{"compound": "intermetallic WTa2Pt", "space_group": "P4/mmm, No. 123", "system": "with the lattice vectors of WMo2Pt", "method": "AM05", "remark": "doubtful", "mean Fermi velocity [10⁵ m/s]": 4.637}
{"compound": "VNi5", "space_group": "P-62m", "method": "PET-OMat-S (machine-learned potential)", "lowest optical phonon at the zone centre (negative if imaginary) [cm⁻¹]": 151.9}
{"compound": "B1 Ga5 P6", "space_group": "Pmm2, No. 25", "method": "r²SCAN+D3(BJ)-ATM", "electron effective mass [m_e]": 0.49}
{"compound": "strontium metatantalate (SrTa2O6)", "space_group": "C2/m, No. 12", "method": "r²SCAN+D3(BJ)+SOC", "computed smallest direct gap [eV]": 4.692, "experiment": "SrTa2O6 (orthorhombic, Pnma): band gap 4.4 eV"}
{"compound": "calcium scandium zirconium oxide CaSc2ZrO6", "space_group": "R3, No. 146", "system": "at 2.5 gigapascals", "method": "r²SCAN+D3(BJ)", "lowest optical phonon at the zone centre (negative if imaginary) [cm⁻¹]": 183.4, "mean electronic relative permittivity": 4.187, "long-wavelength refractive index (mean over directions)": 2.046, "birefringence (extraordinary less ordinary index)": -0.070}
{"compound": "Hg2 Pb3 S1 Se4", "space_group": "R3m, No. 160", "system": "with the lattice vectors of Cd3Hg2SSe4", "method": "r²SCAN", "lowest optical phonon at the zone centre (negative if imaginary) [cm⁻¹]": -43.35}
{"compound": "cadmium zinc oxide CdZnO2", "space_group": "P-4m2, No. 115", "method": "GGA-PBEsol", "remark": "doubtful", "lattice thermal conductivity along the c axis at 300 K [W/(m K)]": 12.65}
{"compound": "intermetallic TaZnAl2", "space_group": "I-4m2, No. 119", "method": "SevenNet-0 (machine-learned potential)", "remark": "without LO-TO splitting", "highest zone-center phonon [cm-1]": 320}
{"compound": "SrPd2As2", "space_group": "Fmmm", "method": "r²SCAN", "volume [Å³/atom]": 20}
{"compound": "intermetallic Ni2CuZn5", "space_group": "I4/mmm, No. 139", "method": "MACE-MPA-0 (machine-learned potential)", "volume [Å³/atom]": 13}
{"compound": "Heusler HfPd2Sn", "space_group": "Fm-3m, No. 225", "method": "GGA-PBEsol", "remark": "without LO-TO splitting", "highest zone-center phonon [cm-1]": 147}
{"compound": "scandium nickel platinum antimonide Sc4NiPt3Sb4", "space_group": "P-43m, No. 215", "method": "GGA-PBEsol", "hole mass (harmonic mean over directions) [m_e]": 0.269, "shear modulus (Hill average) [GPa]": 61.62, "Young's modulus (Hill average) [GPa]": 158.3, "highest zone-centre vibration of the computed cell [cm⁻¹]": 265.4, "energy of mixing from ScPtSb and ScNiSb in the F-43m structure [meV/atom]": 9.931, "Poisson's ratio (Hill average)": 0.284}
{"compound": "intermetallic W2Ru5Al", "space_group": "Amm2, No. 38", "method": "HSE", "computed band gap [eV]": 0.0}
{"compound": "Cl1 I1 Li2", "space_group": "I-42d, No. 122", "system": "(001)-plane biaxial strain: +1.5%", "method": "AM05", "computed smallest direct gap [eV]": 4.481}
{"compound": "LiAlO2", "space_group": "R-3m", "method": "r²SCAN", "formation energy [eV/atom]": -2.8, "experiment": "LiAlO2 (γ, P41212): formation enthalpy -1188.7 kJ/mol (298.15 K, solution calorimetry)"}
{"compound": "intermetallic LaScPt2Zn", "space_group": "I-4m2, No. 119", "system": "(001)-plane biaxial strain: +3%", "method": "DFT-LDA", "density of states within about 0.2 eV of the Fermi level [states/eV per atom]": 0.767}
{"compound": "Cd1 Cu2 S1 Se3 Sn1", "space_group": "Cm, No. 8", "system": "uniaxial strain ε = +2% along [010]", "method": "HISS", "computed band gap [eV]": 1.3}
{"compound": "Cd1 Pb2 S1 Se2", "space_group": "Imm2, No. 44", "method": "DFT-LDA", "formation energy [eV/atom]": -0.5}
{"compound": "niobium gallium carbide Nb3GaC2", "space_group": "P63/mmc, No. 194", "method": "GGA-PBEsol", "remark": "without LO-TO splitting", "highest zone-center phonon [cm-1]": 655}
{"compound": "trichloroborane (BCl3)", "space_group": "P63/m, No. 176", "system": "at 1 gigapascals", "method": "DD-r²SCANH", "computed smallest direct gap [eV]": 8.746}
{"compound": "Mo3N", "space_group": "P6322", "system": "on the lattice of Ti3N", "method": "HSE", "density of states within about 0.2 eV of the Fermi level [states/eV per atom]": 0.538}
{"compound": "cesium lithium bismuth chloride Cs2LiBiCl6", "space_group": "Fm-3m, No. 225", "method": "rSCAN", "remark": "doubtful: it includes the strain energy of another functional's geometry", "formation energy [eV/atom]": -1.8}
{"compound": "wurtzite zinc sulphide", "space_group": "P63mc, No. 186", "system": "[0001]–[11-20] shear strain: +6.75%", "method": "AM05", "computed band gap [eV]": 2.1, "experiment": "unstrained ZnS (2H, P63mc): band gap 3.91 eV (2 K, gap at Gamma)"}
{"compound": "scandium palladium magnesium silicide Sc3Pd2Mg3Si", "space_group": "P-62m, No. 189", "method": "r²SCAN", "volume [Å³/atom]": 19}